DFT results

compound  functional  remark  binding energy (positive if they attract) (between neutral defects) [eV]
free-standing 2H-WSe$_{2}$ monolayer with P replacing one Se atom and a neighbouring Se atom missing from the same plane  HSE06 hybrid DFT  not checked against measurements  0.10